Simulation summary

Within r²SCAN, Sr₂PdO₃ [Immm, orthorhombic] is found to have a formation energy of -2.3 eV/atom.